Calculated properties

Crystal & Symmetry & Case & Functional & Remark & CBM effective mass [m_0] \\
\hline
Cl2O2W & No. 26 & -2% strain applied along the [100] axis & rev-vdW-DF2 & doubtful & 0.66 \\
MgSSe3Zn3 & No. 6 & ε_biax = -2% in the (001) plane & r2SCAN & - & 0.16 \\
AlGaIn2S6 & No. 146 & - & PBEsol & - & 0.11 \\
InO6Sc3 & No. 146 & - & PBEsol & - & 0.57 \\
Sr2ZrTiO6 & P4/mmm & - & PBE & doubtful & 0.70 \\
KBiHf2O6 & Amm2 & - & PBEsol & - & 1.07 \\
Al5InTe3Se3 & - & sheet, +2% biaxial strain in its plane & LDA & - & 0.25 \\
Sc2AlGa3N6 & P2/m & - & PBEsol & - & 0.24 \\
TiSiC2 & P3m1 & - & LDA & doubtful & 0.77 \\
I6PbSn & No. 146 & -2.4% strain along the [11-20] axis, no transverse cell relaxation & rev-vdW-DF2 & doubtful & 0.81 \\
Ga2InO6Sc & No. 146 & ε_biax = +0.75% in the (0001) plane & PBEsol & - & 0.29 \\
cristobalite-type BPO4 & I-4 & - & GLLB-SC & - & 0.61 \\